According to r2SCAN, Mg₄AgIn₅ (P4/mmm, #123) has a formation enthalpy of -0.11 eV per atom.